| Crystal | Case | Method | Remark | Result |
|---|---|---|---|---|
| gas-phase reaction Si(CH3)3(N(C(CH3)(NCH3))(CH3)) → Si(CH3)3(NC(CH3)(NCH3)) + CH3 | - | rev-vdW-DF2//PBE0-D3(BJ) | not checked against measurements; a species has a lower, rearranged form | molar enthalpy of reaction at 298 K 322.2 kJ mol⁻¹ |
| the gas-phase reaction BH2N(C(CH3)(NCH(CH3)2))(CH(CH3)2) → BH2N(C(CH3)(NCH(CH3)2))(CHCH3) + CH3 | - | ωB97M-V//PBE0-D3(BJ) | not checked against measurements | molar enthalpy of reaction at 298 K 324.7 kJ mol⁻¹ |
| protolytic ligand substitution of Al(CH3)3(g) with (CH3)3CNH2(g) that produces Al((CH3)3CNH)(CH3)2(g) and releases CH4(g) | - | CCSD(T)//ωB97X-D3(BJ) | - | enthalpy change from reactants to products at 298 K -101.6 kJ mol⁻¹ |
| gas-phase reaction Al(N(CH3)2)2Br → Al(N(CH3)2)(CH3N)Br + CH3 | - | PBE0-D3(BJ) | not checked against measurements | molar enthalpy of reaction at 298 K 353.8 kJ mol⁻¹; reaction entropy change, ΔS_r, at 298 K and 1 bar 192 J/(mol K) |
| gas-phase reaction TiMe4 + H2O → TiMe3(OH) + CH4 | - | ωB97M-V//PBE0-D3(BJ) in PySCF | not checked against measurements | reaction enthalpy change, ΔH_rxn (298 K) -176.3 kJ mol⁻¹ |
| the gas-phase reaction Al(CH3CH(CH2)CH3)2F → AlH(CH3CH(CH2)CH3)F + CH3C(CH2)CH3 | - | r2SCAN-D4//PBE0-D3(BJ) | the same calculation in ωB97M-V missed its lab check | molar enthalpy of reaction at 298 K 108.5 kJ mol⁻¹ |
| gas-phase ligand-exchange reaction CoCl2 + AlH3 → CoHCl + AlH2Cl | - | PW6B95-D3(BJ)//ωB97X-D3(BJ) | not checked against measurements | enthalpy change from reactants to products at 298 K -6.1 kJ mol⁻¹ |
| gas-phase reaction Cu(thd)2 + H2O → Cu(OH)(thd) + Hthd | thd: 2,2,6,6-tetramethyl-3,5-heptanedionato | PBE0-D3(BJ) | not checked against measurements | reaction enthalpy change, ΔH_rxn (298 K) 101.4 kJ mol⁻¹; ΔS(298 K, 1 bar) for the reaction 65 J/(mol K) |
| gas-phase reaction AlF3 + NH3 → AlF2(NH2) + HF | - | PBE0-D3(BJ) | not checked against measurements | reaction enthalpy change, ΔH_rxn (298 K) 69.5 kJ mol⁻¹; ΔS(298 K, 1 bar) for the reaction 3 J/(mol K) |
| the gas-phase reaction Hf(CH3O)(MeCp)2(CH3) + HOSiH2OSiH2OH → Hf(OSiH2OSiH2OH)(CH3O)(MeCp)(CH3) + MeCpH | second reactant: a molecular model of a pair of neighbouring silanols; surface modeled: silica; MeCpH: 1-methylcyclopentadiene | PBE0-D3(BJ)//ωB97X-D3(BJ) | not checked against measurements; the new group bends back onto the metal, which a surface may not allow | enthalpy change from reactants to products at 298 K -40.1 kJ mol⁻¹ |
| gas-phase reaction H2O2 → H2 + O2 | - | ωB97M-V//PBE0-D3(BJ) | not checked against measurements | molar enthalpy of reaction at 298 K 130.4 kJ mol⁻¹ |
| gas-phase reaction P(NMe2)3 + H2O → P(NMe2)2(OH) + HNMe2 | - | PBE0-D3(BJ) | not checked against measurements | reaction enthalpy change, ΔH_rxn (298 K) -14.5 kJ mol⁻¹; ΔS(298 K, 1 bar) for the reaction 30 J/(mol K) |
| gas-phase reaction Al(C2H5)2I → Al(C2H5)(CH2)I + CH3 | - | rev-vdW-DF2//PBE0-D3(BJ) | not checked against measurements | molar enthalpy of reaction at 298 K 343.0 kJ mol⁻¹ |
| gas-phase reaction C2H6 → C2H4 + H2 | - | RPBE//PBE0-D3(BJ) | not checked against measurements | molar enthalpy of reaction at 298 K 126.4 kJ mol⁻¹ |
| Ir(acac)(CO)2 + HCl → IrH(acac)Cl(CO)2 (gas-phase oxidative addition) | acac: acetylacetonate | PBE0-D3(BJ)//ωB97X-D3(BJ) | the same calculation in ωB97M-V missed its lab check on transition metals' reaction enthalpies | enthalpy change from reactants to products at 298 K -38.5 kJ mol⁻¹ |
| gas-phase reaction CH3CHCH2 → CH2CH + CH3 | - | CCSD(T)//PBE0-D3(BJ) | not checked against measurements | molar enthalpy of reaction at 298 K 419.6 kJ mol⁻¹ |
| gas-phase reaction Hf(OMe)3(OEt) → HfH(OMe)3 + MeCHO | - | CCSD(T)//PBE0-D3(BJ) | not checked against measurements | reaction enthalpy change, ΔH_rxn (298 K) 231.2 kJ mol⁻¹ |
| gas-phase ligand-exchange reaction InF3 + Si2H6 → InHF2 + SiH3SiH2F | - | r2SCAN-D4//ωB97X-D3(BJ) | not checked against measurements | enthalpy change from reactants to products at 298 K -99.3 kJ mol⁻¹ |
| gas-phase ligand exchange NiCp2 + AlH3 → NiHCp + AlH2Cp | - | ωB97M-V//ωB97X-D3(BJ) | not checked against measurements | enthalpy change from reactants to products at 298 K 83.6 kJ mol⁻¹; Gibbs free energy of the products relative to the reactants at 100 °C and 1 bar 61.9 kJ mol⁻¹; Gibbs free energy of the products relative to the reactants at 200 °C and 1 bar 56.2 kJ mol⁻¹; Gibbs free energy of the products relative to the reactants at 300 °C and 1 bar 50.4 kJ mol⁻¹; Gibbs free energy of the products relative to the reactants at 400 °C and 1 bar 44.7 kJ mol⁻¹ |
| gas-phase reaction Al(N(CH3)2)2(hfac) → AlH(N(CH3)2)(hfac) + CH3NCH2 | hfac: hexafluoroacetylacetonate | r2SCAN-D4//PBE0-D3(BJ) | not checked against measurements | molar enthalpy of reaction at 298 K 171.7 kJ mol⁻¹ |
| the gas-phase reaction Ti(C5Me5)(OMe)3 + HF → Ti(C5Me5)F(OMe)2 + MeOH | - | ωB97M-V//PBE0-D3(BJ) | not checked against measurements | reaction enthalpy change, ΔH_rxn (298 K) -49.3 kJ mol⁻¹; Gibbs free energy of reaction at 298 K and 1 bar -58 kJ mol⁻¹; Gibbs free energy of reaction at 500 K and 1 bar -64 kJ mol⁻¹; Gibbs free energy of reaction at 700 K and 1 bar -70 kJ mol⁻¹ |
| gas-phase reaction Zr(OiPr)4 + H2S → Zr(OiPr)3(SH) + iPrOH | - | ωB97M(2)//PBE0-D3(BJ) | not checked against measurements | reaction enthalpy change, ΔH_rxn (298 K) 37.1 kJ mol⁻¹ |
| gas-phase reaction Co(Me-amd)3 + H2O → Co(OH)(Me-amd)2 + HMe-amd | Me-amd: N,N'-dimethylacetamidinato | ωB97M(2)//PBE0-D3(BJ) | not checked against measurements; far from the other functionals | reaction enthalpy change, ΔH_rxn (298 K) 118.3 kJ mol⁻¹ |
| the gas-phase reaction CH3C(O)CHCCH2 → CH3CO + CH2CCH | - | r2SCAN-D4//PBE0-D3(BJ) | not checked against measurements | molar enthalpy of reaction at 298 K 301.5 kJ mol⁻¹ |
| gas-phase reaction MoOF4 → MoF4 + O | - | ωB97M(2)//PBE0-D3(BJ) | not checked against measurements | molar enthalpy of reaction at 298 K 595.4 kJ mol⁻¹ |
| gas-phase oxidative addition Rh(Me-amd)(CO) + Si2H6 → Rh(Me-amd)(SiH3)2(CO) | Me-amd: N,N'-dimethylacetamidinate | PBE0-D3(BJ)//ωB97X-D3(BJ) | the same calculation in ωB97M-V missed its lab check on transition metals' reaction enthalpies; the bond is only partly broken in the product | enthalpy change from reactants to products at 298 K -209.4 kJ mol⁻¹ |
| gas-phase reaction Ir(thd)(C2H4)2 + H2 → IrH(C2H4)2 + Hthd | thd: 2,2,6,6-tetramethyl-3,5-heptanedionato | ωB97M(2)//PBE0-D3(BJ) | not checked against measurements | reaction enthalpy change, ΔH_rxn (298 K) 158.6 kJ mol⁻¹ |
| gas-phase reaction HfCpCl3 + Si(NH2)(OSiH3)3 → Hf(NH2)Cl3 + Si(OSiH3)3(cyclo[CHCHCHCHCH]) | second reactant: a molecular model of an amino group on oxide; surface modeled: silicon oxynitride | r2SCAN-D4//ωB97X-D3(BJ) | not checked against measurements | enthalpy change from reactants to products at 298 K 125.0 kJ mol⁻¹ |
| the gas-phase reaction AsBr3 + H2O → AsBr2(OH) + HBr | - | CCSD(T)//PBE0-D3(BJ) | not checked against measurements | reaction enthalpy change, ΔH_rxn (298 K) 30.5 kJ mol⁻¹ |
| gas-phase reaction HfCp(NMe2)3 + NH3 → Hf(NH2)(NMe2)3 + CpH | - | ωB97M(2)//PBE0-D3(BJ) | not checked against measurements | reaction enthalpy change, ΔH_rxn (298 K) 96.4 kJ mol⁻¹ |
| gas-phase reaction Si5H12 + NH3 → Si(SiH3)3(NH2) + SiH4 | - | ωB97M(2)//PBE0-D3(BJ) | not checked against measurements | reaction enthalpy change, ΔH_rxn (298 K) -15.1 kJ mol⁻¹ |
| gas-phase reaction Mo(CH2CHCH2)4 → Mo(CH2CHCH2)3 + CH2CHCH2 | - | PBE0-D3(BJ) | not checked against measurements | molar enthalpy of reaction at 298 K 185.6 kJ mol⁻¹; reaction entropy change, ΔS_r, at 298 K and 1 bar 240 J/(mol K) |